DFT results

crystal  symmetry  case  functional  remark  result
reaction Ru(CH2CHCHCH2)(PhEt)* → Ru(CH2CHCHCH2)* + PhEt* on Ru(0001) precovered with 7.5 CO per nm²  -  1.59 nm² cell, PhEt: ethylbenzene  harmonic transition-state theory on optB88-vdW//rev-vdW-DF2  the same calculation in rev-vdW-DF2 missed its lab check on clean surfaces' barriers; may be too fast, as any rise to the separated fragments isn't counted  log10 of the probability of reaction per impinging gas molecule at 300 °C, provided the layer does not block it 0.0
amorphous In-Zn mixed oxide with a molar In-to-Zn ratio of 1:5  -  Zn atom (bonded to 4 O; 2.62 Å from the defect) at interstitial H (charge +1; as a hydroxyl; nearest metals Zn at 2.4 Å, Zn at 2.6 Å, Zn at 2.6 Å, Zn at 2.8 Å and Zn at 2.9 Å)  r2SCAN  not checked against measurements; a learned potential made the glass; includes a lasting rearrangement of the glass; without the cell's charged background, about 0.2 eV higher per unit of positive charge; with the core hole its sign may differ  initial-state contribution to the Zn 1s binding energy shift from the average over Zn atoms in the defect-free film -0.11 eV; Zn 1s binding energy shift in the initial-state approximation, relative to the same atom without the defect -0.03 eV
Al₇BN₈  Cm  Pd_Al, an ordered alloy, on the 4b site with 4 N neighbours at a mean 1.90 Å  r2SCAN  -  d_NN(Pd–N) at q = 0 2.06 Å; Pd dopant offset from the lattice site at q = 0 0.34 Å; d_NN(Pd–N) at q = -2 2.09 Å; Pd dopant offset from the lattice site at q = -2 0.51 Å; d_NN(Pd–N) at q = -3 2.10 Å; Pd dopant offset from the lattice site at q = -3 0.63 Å
amorphous In-Ga-Zn oxide (In:Ga:Zn = 5:1:6)  -  O atom (bonded to 4 Zn; 3.08 Å from the defect) at an O vacancy holding two H (charge +2; as one H on metal and a hydroxyl; the missing O was bonded to 1 In and 2 Zn; nearest metals Zn at 1.9 Å, Zn at 2.0 Å, In at 2.2 Å, Zn at 2.7 Å and Zn at 3.1 Å)  r2SCAN  such values missed their lab check; a learned potential made the glass  ¹⁷O quadrupole coupling C_Q (eQV_zz/h) -2.08 MHz; electric-field-gradient (EFG) asymmetry η 0.48
vapor-phase conversion of Ru(CH₂CHCHCH₂)(CO)₂ into RuH(CH₂CHCHCH₂)Br(CO)₂ via HBr oxidative addition  -  -  r2SCAN-D4//ωB97X-D3(BJ)  the same calculation in ωB97M-V missed its lab check on transition metals' reaction enthalpies; a species has a lower, rearranged form  ΔH of reaction at 298 K -119.6 kJ/mol
HF/GeO₂(110) (rutile, 8.4 molecules nm⁻² adsorbed on the clean surface)  -  1.07 nm² cell  r2SCAN+rVV10  sensitive to the slab's thickness  vacuum level offset between the modified and unmodified surfaces (modified minus unmodified), referenced to the bulk-like region of the slab -0.03 eV
reactant complex of the gas-phase protolysis MgCp2 + CH3OH → Mg(CH3O)Cp + CpH  -  singlet  PBE0-D3(BJ)//ωB97X-D3(BJ)  not checked against measurements  H(298 K) − ΣH(free reactants, 298 K) -39.4 kJ/mol
Al  Fm-3m  randomly placed Cu atoms on Al sites, 25.0 per 100 lattice sites  PBEsol  -  Fermi-level DOS per atom 0.34 states/(eV atom)
Si₀.₅Ge₀.₅(100) with all dimers as OH–Si–Ge–H, alternating in orientation along the row  -  F atom (in F6Mo; bonded to Mo, and to Si of the surface) of reacted MoF6 (split into F5Mo (on Ge) and F (on Si)), coverage 0.82 per nm²  r2SCAN ΔSCF on r2SCAN+rVV10 geometries  not checked against measurements; one random arrangement of the alloy; other products may be lower  F 1s core-electron binding energy shift (ΔCEBE) relative to F bound to Mo in an isolated MoF₆ molecule -2.58 eV; initial-state term of ΔE_B(F 1s) relative to F attached to Mo in MoF₆ gas -1.07 eV; final-state term of ΔBE(F 1s) vs. gas-phase MoF₆ (reference F bonded to Mo) -1.51 eV
AlN (P63mc) with O on 2.78% of the N sites (1.3×10²¹ cm⁻³)  -  periodic array of neutral dopants, at the undoped r2SCAN lattice, no spin-orbit coupling  HSE06 on r2SCAN geometries  this method missed its lab check; the sampled k-points may miss some valleys  blue shift of the absorption edge of the undoped host at the same electron concentration in jellium 0.875 eV; optical effective mass of the undoped host with the same number of electrons added in a jellium background 0.472 m0; bare free-carrier plasmon energy of the impurity-free host with the same number of added electrons in jellium 1.97 eV
MoP  P6̄m2  B diffusing interstitially, in the fastest direction, along [001]  PBEsol + harmonic transition-state theory on rescaled r2SCAN geometries and vibrations  not checked against measurements; most of the impurity would be trapped at vacancies, so a measured diffusivity would be lower  log10 of the diffusion coefficient in m²/s at 100 °C -17.7; log10 of the diffusion coefficient in m²/s at 400 °C -12.6; log10 of the diffusion coefficient in m²/s at 800 °C -10.3; activation energy for diffusion from the Arrhenius slope at 400 °C 0.84 eV; log10 of the diffusion pre-exponential factor D_0 (m²/s) at 400 °C -6.3
amorphous In-Ga mixed oxide with a molar In-to-Ga ratio of 3:1  -  O atom (bonded to 2 In and 2 Ga at 1.97 to 2.33 Å), defect-free, quenched sample 6  r2SCAN  such values missed their lab check; a learned potential made the glass  ¹⁷O quadrupole coupling C_Q (eQV_zz/h) 1.06 MHz; electric-field-gradient (EFG) asymmetry η 0.67
diamond cubic Si  -  (Au_Si + Te_Si) complex, charge 0, spin 1/2, about Cs symmetry, nucleus: Si with 4 Si at 2.36 to 2.37 Å, 5.9 Å from the atom with the most spin, mean of 2 alike  HSE06  the isotropic part lacks core polarization  ²⁹Si Fermi contact term -29.7 MHz; ²⁹Si anisotropic hyperfine parameter b (with A∥ = a + 2b) -4.39 MHz
rock-salt BaO supercell with 1 of its 16 Ba atoms replaced by Mg  -  stress-free, space group R3m  r2SCAN+rVV10  not checked against measurements  ECN of Mg 3; maximum magnesium offset with respect to its site in the ideal structure 0.89 Å; maximum oxygen offset with respect to its site in the ideal structure 0.38 Å
fcc Ir Σ3(112)[11̄0] symmetric tilt GB with Co solute  -  substituting for Ir, 2.76 solute atoms per nm²  LDA  the functionals differ on the solute's moment  Co solute magnetic moment 0.86 μ_B
α-Al2O3  R-3c  Ca on Al's site next to a vacancy of O, charge 0, spin 1/2, about C1 symmetry, nucleus: Al with 5 O at 1.76 to 1.98 Å, 3.79 Å from the atom with the most spin  HSE06  the isotropic part lacks core polarization  aluminum-27 A-tensor principal value closest to zero 25.0 MHz; principal ²⁷Al hyperfine coupling of second-largest magnitude 25.1 MHz; largest-magnitude principal component of A(²⁷Al) 40.2 MHz
PtAl₂  Fm3̄m  Hf_Al  RPBE on r2SCAN geometries  not checked against measurements  dissolution energy of Hf with elemental bulk Hf and Al as reference states 0.39 eV
amorphous Ga-Zn mixed oxide with a molar Ga-to-Zn ratio of 1:5  -  O atom (bonded to 4 Zn; 3.91 Å from the defect) at interstitial H (charge +1; as a hydroxyl; nearest metals Zn at 2.5 Å, Zn at 2.5 Å, Ga at 2.7 Å, Zn at 2.9 Å and Zn at 3.3 Å)  r2SCAN  such values missed their lab check; a learned potential made the glass  ¹⁷O quadrupole coupling C_Q (eQV_zz/h) 2.36 MHz; electric-field-gradient (EFG) asymmetry η 0.44
Si/Ce co-substituted Pca2₁ Hf₀.₅Zr₀.₅O₂ (Si on 3.12% of cation sites, Ce on 3.12% of cation sites)  -  stress-free, one quasi-random Hf15Zr15SiCeO64 cell, uniform polarization reversal through the tetragonal structure  r2SCAN+rVV10  the tetragonal structure is distorted  mean anion shift relative to the cation sublattice 0.523 Å; effective charge per anion over the polarisation reversal path -1.95 e
the gas-phase silylation VOCl3 + SiH2Cl2 → VO(SiHCl2)Cl2 + HCl  -  -  transition-state theory with Eckart tunneling on ωB97M-V//ωB97X-D3(BJ)  not checked against measurements  log10 k_HPL at 100 °C (k in cm³/molecule/s) -36.6; log10 k_HPL at 200 °C (k in cm³/molecule/s) -31.9; log10 k_HPL at 300 °C (k in cm³/molecule/s) -28.8; log10 k_HPL at 400 °C (k in cm³/molecule/s) -26.6
MgO  Fm3̄m  (B_Mg + N_O) complex, charge -1, spin 1/2, about Cs symmetry, nucleus: N with 1 B at 1.42 Å and 5 Mg at 2.09 to 2.21 Å, part of the defect, 1.42 Å from the atom with the most spin  PBEsol on HSE06 geometries  this charge is never the stable one  ¹⁴N Fermi contact hyperfine constant 24.5 MHz; ¹⁴N anisotropic hyperfine constant b (A∥ = a + 2b) 2.62 MHz; ¹⁴N NQCC -0.88 MHz; integrated spin magnetization in the atom's Voronoi volume 0.041 electrons
SiH(CH₃)₃* → SiH(CH₃)₂* + CH₃* on N(CH₃)₂-precovered Mo(110) (4.5 N(CH₃)₂/nm²)  -  1.12 nm² cell  RPBE//rev-vdW-DF2  the layer rearranges into a higher form than its reference, and a lower one may exist; the barrier may be too low, as DFT didn't follow the whole path  apparent activation energy relative to the gas-phase reactant 3.08 eV
bare (001) face of tetragonal W₂N adopting the β-Mo₂N structure  -  ordered monolayer of the carboxylic acid C7H6O2 (R-COOH → RCOO* + ½ H2, R = phenyl), 3.64 molecules per nm², 2 per cell  optB88-vdW on rev-vdW-DF2 geometries  this kind of calculation missed its lab check; such changes were mostly too negative; noisy by about 0.05 eV; a carboxylate has bent over, and binds through its carbon too; a ring has leant over, and binds through its carbons  work-function modification Δϕ due to the coating -1.06 eV
amorphous In-Zn mixed oxide with a molar In-to-Zn ratio of 2:1  -  O atom (bonded to 2 In and 1 Zn; to 2 In and 2 Zn without the defect; 3.45 Å from the defect) at an O vacancy (charge +2; the missing O was bonded to 3 In; nearest metals In at 2.1 Å, In at 2.5 Å, In at 2.8 Å, Zn at 3.0 Å and Zn at 3.3 Å)  r2SCAN  such values missed their lab check; a learned potential made the glass; includes a lasting rearrangement of the glass  ¹⁷O quadrupole coupling C_Q (eQV_zz/h) 4.86 MHz; electric-field-gradient (EFG) asymmetry η 0.30